Task: estimate the HSE06 result for the (001) surface of V4W5 [C2/m] (13.0 Å film) (remark: doubtful: it includes the strain energy of another functional's geometry).
Answer: surface energy 3.86 J/m2

Q: What does r2SCAN give for neutral copper in an interstitial position in K2AlH5 (potassium aluminum hydride) [#123] (32-atom supercell)?
A: The net spin moment of the cell is 1 μB and the largest spin moment on one atom is 0.030 μB.

Task: estimate the rev-vdW-DF2 result for a neutral sulfur antisite on the selenium site (site 2 of 3) in Zn7SSe6 [#44] (28-atom supercell).
Answer: computed widest gap near the Fermi level 1.218 eV and computed gap between filled and empty levels 1.218 eV

Q: What does vdW-DF2 give for an indium-on-vanadium substitution in LuVO4 (lutetium vanadium oxide) [#15] (1 out of 4)?
A: The computed gap between filled and empty levels is 0.237 eV.

Q: What does PBEsol give for the (100) surface of Cs2RbNbOF5 [#107] (slab thickness = 13.3 Å)?
A: The surface energy is 0.22 J/m2.

Q: What does vdW-DF3-opt1 give for MgCu9Sn2 [R-3m]?
A: The energy of formation is 0.00 eV/atom.

Task: estimate the HSE06 result for Ba2H3Br [#164].
Answer: computed widest gap near the Fermi level 3.140 eV and computed gap between filled and empty levels 3.140 eV

Task: estimate the r2SCAN result for the (101) surface of intermetallic Ni2AuSn [#139] (slab thickness = 8.8 Å).
Answer: density of states within about 0.2 eV of the Fermi level 0.575 states/eV per atom

Q: What does mBEEF give for a tantalum-on-tungsten substitution in WMoS2Se2 [#31] (1 out of 4) (remark: doubtful: it includes the strain energy of another functional's geometry)?
A: The substitution energy is -0.66 eV.

Task: estimate the r2SCAN result for a neutral vacancy on the nickel sublattice (5-fold site) in Ni4GeSi [#99] (24-atom supercell).
Answer: density of states within about 0.4 eV of the Fermi level 0.307 states/eV per atom

Q: What does OFR2 give for KMgSbBr2Cl4 [#5]?
A: The energy of formation is -1.50 eV/atom.

Task: estimate the HISS result for the (11-20) surface of CuCoS2 (copper cobalt sulfide) [#166] (slab thickness = 14.9 Å).
Answer: electron affinity 4.72 eV